scalar-relativistic r2SCAN gives a two-atom system of uncharged Ge and Pb in free space (lowest-energy electronic state found) an E(HOMO) at a distance of 0.8 Å of -2.81 eV, an E(HOMO) at a distance of 0.9 Å of -5.64 eV, an E(HOMO) at a distance of 1 Å of -7.37 eV, an E(HOMO) at a distance of 1.1 Å of -6.99 eV, an E(HOMO) at a distance of 1.2 Å of -6.69 eV and an E(HOMO) at a distance of 1.3 Å of -6.45 eV.

scalar-relativistic r2SCAN gives a two-atom system of uncharged P and Mo in free space (lowest-energy electronic state found) an E(HOMO) at a distance of 1.1 Å of -3.49 eV, an E(HOMO) at a distance of 1.2 Å of -3.23 eV, an E(HOMO) at a distance of 1.3 Å of -3.70 eV, an E(HOMO) at a distance of 1.4 Å of -4.00 eV, an E(HOMO) at a distance of 1.5 Å of -4.31 eV and an E(HOMO) at a distance of 1.6 Å of -4.55 eV.

scalar-relativistic r2SCAN predicts that a two-atom system of uncharged Cd and Ta in free space (lowest-energy electronic state found) has an E(HOMO) at a distance of 1.5 Å of -4.64 eV, an E(HOMO) at a distance of 1.6 Å of -4.48 eV, an E(HOMO) at a distance of 1.8 Å of -3.93 eV, an E(HOMO) at a distance of 2 Å of -3.61 eV, an E(HOMO) at a distance of 2.2 Å of -3.43 eV and an E(HOMO) at a distance of 2.4 Å of -3.64 eV.

scalar-relativistic r2SCAN gives an isolated pair of neutral Rb and Lu atoms (lowest electronic state found) an E(HOMO) at a distance of 1.4 Å of -2.75 eV, an E(HOMO) at a distance of 1.5 Å of -2.48 eV, an E(HOMO) at a distance of 1.6 Å of -2.57 eV, an E(HOMO) at a distance of 1.8 Å of -2.42 eV, an E(HOMO) at a distance of 2 Å of -2.20 eV and an E(HOMO) at a distance of 2.2 Å of -2.26 eV.

scalar-relativistic r2SCAN predicts that a two-atom system of uncharged N and Xe in free space (lowest-energy electronic state found) has an E(HOMO) at a distance of 1.8 Å of -4.63 eV, an E(HOMO) at a distance of 2 Å of -4.67 eV, an E(HOMO) at a distance of 2.2 Å of -5.30 eV, an E(HOMO) at a distance of 2.4 Å of -6.18 eV, an E(HOMO) at a distance of 2.6 Å of -6.89 eV and an E(HOMO) at a distance of 2.8 Å of -7.41 eV.

scalar-relativistic r2SCAN gives a two-atom system of uncharged Te and Ta in free space (lowest-energy electronic state found) an E(HOMO) at a distance of 0.4 Å of -5.21 eV, an E(HOMO) at a distance of 0.45 Å of -3.64 eV, an E(HOMO) at a distance of 0.5 Å of -4.45 eV, an E(HOMO) at a distance of 0.6 Å of -5.06 eV, an E(HOMO) at a distance of 0.7 Å of -4.65 eV and an E(HOMO) at a distance of 0.8 Å of -4.43 eV.

scalar-relativistic r2SCAN predicts that a two-atom system of uncharged B and Ge in free space (lowest-energy electronic state found) has an E(HOMO) at a distance of 1.4 Å of -5.94 eV, an E(HOMO) at a distance of 1.5 Å of -5.67 eV and an E(HOMO) at a distance of 1.6 Å of -5.52 eV.

scalar-relativistic r2SCAN gives an isolated pair of neutral Si and Ca atoms (lowest electronic state found) an E(HOMO) at a distance of 1.6 Å of -3.44 eV, an E(HOMO) at a distance of 1.8 Å of -3.24 eV, an E(HOMO) at a distance of 2 Å of -3.44 eV, an E(HOMO) at a distance of 2.2 Å of -3.57 eV and an E(HOMO) at a distance of 2.4 Å of -3.75 eV.

scalar-relativistic r2SCAN gives a two-atom system of uncharged Na and Ca in free space (lowest-energy electronic state found) an E(HOMO) at a distance of 0.4 Å of -3.99 eV, an E(HOMO) at a distance of 0.45 Å of -3.46 eV, an E(HOMO) at a distance of 0.5 Å of -4.73 eV, an E(HOMO) at a distance of 0.6 Å of -3.26 eV, an E(HOMO) at a distance of 0.7 Å of -2.42 eV and an E(HOMO) at a distance of 0.8 Å of -3.83 eV.

scalar-relativistic r2SCAN gives a two-atom system of uncharged He and Sb in free space (lowest-energy electronic state found) an E(HOMO) at a distance of 0.1 Å of -6.69 eV, an E(HOMO) at a distance of 0.125 Å of -6.65 eV, an E(HOMO) at a distance of 0.15 Å of -6.64 eV, an E(HOMO) at a distance of 0.2 Å of -6.53 eV, an E(HOMO) at a distance of 0.25 Å of -6.24 eV and an E(HOMO) at a distance of 0.3 Å of -6.08 eV.

scalar-relativistic r2SCAN predicts that an isolated pair of neutral B and As atoms (lowest electronic state found) has an E(HOMO) at a distance of 0.8 Å of -7.57 eV, an E(HOMO) at a distance of 0.9 Å of -7.55 eV, an E(HOMO) at a distance of 1 Å of -7.66 eV, an E(HOMO) at a distance of 1.1 Å of -7.87 eV, an E(HOMO) at a distance of 1.2 Å of -7.72 eV and an E(HOMO) at a distance of 1.3 Å of -7.31 eV.

scalar-relativistic r2SCAN gives a two-atom system of uncharged Li and Sr in free space (lowest-energy electronic state found) an E(HOMO) at a distance of 0.1 Å of -3.85 eV, an E(HOMO) at a distance of 0.125 Å of -3.75 eV, an E(HOMO) at a distance of 0.15 Å of -3.71 eV, an E(HOMO) at a distance of 0.2 Å of -3.76 eV, an E(HOMO) at a distance of 0.25 Å of -3.85 eV and an E(HOMO) at a distance of 0.3 Å of -3.80 eV.